Simulation summary

Calculations on TiC (titanium(IV) carbide) (P63/mmc, #194) with PBE yield a ρ_calc of 4.096 g/cc, a ⟨dNN⟩ of 2.087 angstrom, a unit-cell edge length a of 3.615 angstrom, a c lattice constant of 4.290 angstrom and a mean Ti-site bond distance (CN = 4) of 2.102 angstrom. Measurements on TiC (P63/mmc) find a = 3.06 Å (hexagonal martensite, deformation-induced martensite). Measurements on TiC (Fm-3m) find a density of 4.8 g/cm³.
Calculations on the lutetium silver zinc phosphide LuAgZnP2 (P3m1, #156) (uniaxial strain ε = +2% along [0001]) with GW (G0W0@PBE) (remark: doubtful) yield a computed Eg^dir of 1.056 eV.